First-principles data

PbSiO₄ (space group Cmmm)
functional: mBJ
calculated energy gap: 1.45 eV